Simulation summary

* amorphous HfO2 with 6.7 OH per nm², reaction O-H* + Hf(NMe2)4 → O-Hf(NMe2)3* + HNMe2 (Hf(NMe2)4 = tetrakis(dimethylamido)hafnium) at a full inhibitor layer of hexanethiol (bound by HexSH + OH* → C6H13S* + H2O; 4.2 per nm²), 1.19 nm² cell: optB88-vdW//r2SCAN+rVV10 (remark: not checked against measurements; one patch of a glass that a learned potential made) ΔE_rxn (separated reactants → adsorbed products) 1.78 eV, ΔE_rxn (separated reactants → separated products) 0.20 eV
* otherwise H-covered Si(001)-2×1 with rebonded SB steps, reaction SiHCl(g) → SiHCl* (addition to dangling bonds; the Si atom bridges the two sites) at the two atoms of the upper terrace's last dimer (bare Si and bare Si), 4.73 nm² cell: r2SCAN+rVV10 (remark: not checked against measurements) energy change on going from the separated reactants to the product -3.39 eV
* the reaction Ti(cyclo[CCHCHCHCH])(Cp)* → Ti(Cp)* + cyclo[CCHCHCHCH]* on Si-terminated TiSi(210) (axes b < c < a): optB88-vdW//rev-vdW-DF2 (remark: this method puts whole depositions too far uphill) energy change of the surface reaction, each species adsorbed on its own 0.10 eV
* pristine (100) surface of TiN, reaction HfCl4 → HfCl3* + Cl* at a full inhibitor layer of pyridine (bound by pyridine → C5H4N* + ½ H2; 4.5 per nm²), simulation cell cross-section 1.78 nm²: rev-vdW-DF2//r2SCAN+rVV10 (remark: not checked against measurements; other bonds change too; the inhibitors move aside, over an unknown barrier) ΔE_rxn (separated reactants → adsorbed products) 0.31 eV
* surface decomposition of SiCl₃I* to SiCl₂I* + Cl* on the Si termination of TiSi₂(111) in the C54 phase: r2SCAN+rVV10//rev-vdW-DF2 (remark: not checked against measurements) energy change of the surface reaction, each species adsorbed on its own -0.75 eV
* OSiO* → SiO* + O* on the Al-terminated RuAl(100) surface: r2SCAN+rVV10//rev-vdW-DF2 (remark: not checked against measurements) energy change of the surface reaction, each species adsorbed on its own 1.07 eV
* clean ruthenium (0001) surface, reaction SiH2(NEt2)2 → C8H21N2Si* + H* (by C-H scission; SiH2(NEt2)2 = bis(diethylamino)silane) at a full inhibitor layer of (dimethylamino)trimethylsilane (bound by SiMe3(NMe2) → SiC5H14N* + ½ H2; 1.9 per nm²), simulation cell cross-section 1.57 nm²: optB88-vdW//r2SCAN+rVV10 (remark: not checked against measurements; the inhibitors move aside, over an unknown barrier) ΔE_rxn (separated reactants → adsorbed products) -0.51 eV
* CCHCHCHCCHO* + O* → CCCHCHCCHO* + OH* step on the (111) surface of Mo: rev-vdW-DF2 (remark: not checked against measurements) energy change of the surface reaction, each species adsorbed on its own -0.08 eV
* a-SiO₂ with a surface OH coverage of 4.1 per nm², reaction [C2H3O2]* + Ru(dmbd)(CO)3 → [C2H3O2]Ru(dmbd)(CO)2* + CO (Ru(dmbd)(CO)3 = tricarbonyl(2,3-dimethylbutadiene)ruthenium) at a full inhibitor layer of acetic acid (bound by AcOH + OH* → C2H3O2* + H2O; 3.4 per nm²), simulation cell cross-section 1.45 nm²: HSE06-D3(BJ)//r2SCAN+rVV10 (remark: not checked against measurements; one patch of a glass that a learned potential made; the slab has a lower form) ΔE_rxn (separated reactants → adsorbed products) 0.56 eV, ΔE_rxn (separated reactants → separated products) 0.76 eV
* reaction CCCC* → 2 C2* on Al-terminated θ-CuAl2(001): rev-vdW-DF2 (remark: not checked against measurements) energy change of the surface reaction, each species adsorbed on its own 0.01 eV
* CF₂C(O)O(ads) → CFC(O)O(ads) + F(ads) on the Ir(111) surface: r2SCAN+rVV10//rev-vdW-DF2 (remark: not checked against measurements) energy change of the surface reaction, each species adsorbed on its own 0.06 eV
* amorphous Si₃N₄ with surface densities of 4.3 NH₂ and 4.3 NH per nm², reaction N-H* + HfCp(NMe2)3 → N-Hf(C5H5)(NMe2)2* + HNMe2 (HfCp(NMe2)3 = (cyclopentadienyl)tris(dimethylamido)hafnium) at a full inhibitor layer of 1,2,4-triazole (bound by triazole + NH2* → C2H2N3* + NH3; 3.4 per nm²), simulation cell cross-section 1.16 nm²: optB88-vdW//r2SCAN+rVV10 (remark: not checked against measurements; its edge-sharing tetrahedra may be unusually reactive; one patch of a glass that a learned potential made; the separated products may be too high; the slab has a lower form) ΔE_rxn (separated reactants → separated products) -0.30 eV
* CH₃N* → CH₂N* + H* on the Al-terminated Al₃Ti(110) surface: rev-vdW-DF2 (remark: not checked against measurements) energy change of the surface reaction, each species adsorbed on its own 0.53 eV
* clean tungsten (110) surface, reaction Mo(CO)6 → Mo(CO)5* + CO* at a full inhibitor layer of pyridine (bound by pyridine → C5H4N* + ½ H2; 4.7 per nm²), less one molecule per cell,, simulation cell cross-section 1.48 nm²: r2SCAN+rVV10 (remark: not checked against measurements; other bonds change too; the inhibitors move aside, over an unknown barrier) ΔE_rxn (separated reactants → adsorbed products) -2.28 eV
* breakdown of CHNH already adsorbed on Hf/N-terminated HfN(100) into CH* and NH*: RPBE//rev-vdW-DF2 (remark: not checked against measurements; the program warned about an electronic state) energy change of the surface reaction, each species adsorbed on its own 1.02 eV
* the reaction Si2* → 2 Si* on Al-terminated γ-TiAl(110): RPBE//rev-vdW-DF2 (remark: not checked against measurements) energy change of the surface reaction, each species adsorbed on its own 0.47 eV